Compound  Case  Functional  Remark  net Hf growth per cycle at 400 °C [atoms/nm²]  net Si growth per cycle at 400 °C [atoms/nm²]
thermal ALD of HfSi on Si-terminated HfSi(210) (axes b < c < a) from Hf(CH3)2Cp2, then Si3H8  doses: 10 Pa for 2 s then 100 Pa for 10 s, with 5 s purges  a mean-field microkinetic model on RPBE//rev-vdW-DF2 (worse than guessing on published processes)  this model missed its lab check; the model has no sink for the precursor's carbon, so any that stays limits growth; no growth of HfSi; that may be false, as this functional puts deposition too far uphill  0.00  0.00